[transition-state theory on rev-vdW-DF2//r2SCAN+rVV10 (no better than guessing on published processes)] W(110) (bare) against a-Si3N4 terminated by NH2 at 4.3 per nm² and NH at 4.3 per nm², initial uptake of dichlorobis(cyclopentadienyl)hafnium after the inhibitor acetic acid (100 Pa; a layer with a one-molecule gap in each cell wherever it stays), partial pressure of the precursor: 10 Pa (remark: this method missed its lab check on sticking probabilities; first steps on ideal surfaces, not a film's selectivity; one patch of a glass that a learned potential made; the limits are for a further step that takes 1 s or no time; the reference surface relaxed to a lower form; the slab has a lower form; this approach missed its lab check on selectivity; uptake on Si3N4 may be too low; uptake on W(110) is rough): log10 uptake-rate ratio, W(110) over Si3N4, at 150 °C (lower bound) = 0.0, log10 uptake-rate ratio, W(110) over Si3N4, at 250 °C (lower bound) = -1.1, log10 uptake-rate ratio, W(110) over Si3N4, at 350 °C (lower bound) = -0.8, maximum log10 ratio of uptake rates, W(110) over Si3N4, at 150 °C (upper bound) = 6.4, maximum log10 ratio of uptake rates, W(110) over Si3N4, at 250 °C (upper bound) = 5.7, maximum log10 ratio of uptake rates, W(110) over Si3N4, at 350 °C (upper bound) = 4.9